Crystal  Space group  Functional  Field gradient Vzz (Si) [×10²¹ V/m²]  Field gradient's asymmetry (Si)
BaSnSiS4  P21/m  r2SCAN+rVV10  1.06  0.11